First-principles data

Compound  Symmetry  Case  Theory  Substitution energy E_sub [eV]
hexagonal CaRh6As4  P-6m2  Sn_{As} center (9-fold site), 1-in-12 replacement  DFT (PBEsol)  0.59
hexagonal Nb3GaC2  P63/mmc  Zr_{Nb} center (3-fold site), 1-in-24 replacement  PET-OMat-S (machine-learned potential)  -0.55